triclinic SnSi$_2$Ge$_3$ in P1, Ga dopant on a Si site (Ga$_{Si}$) (site 4 of 4), 1 in 12 by rev-vdW-DF2 => calculated energy of the lowest unoccupied state relative to the highest occupied state 0.000 eV